{"compound": "substitutional Ga at the Σ9 (221)[1-10] symmetric tilt grain boundary of fcc Al", "system": "uniaxial tensile strain along the GB normal at 0 K with fixed transverse dimensions, one gallium atom per 0.48 nm² of GB, bicrystal of 80 sites, 5.6 Å wide at its narrowest, 14 Å between GBs", "method": "r²SCAN", "remark": "not checked against measurements", "last normal stress before it first gives way [GPa]": 8.5}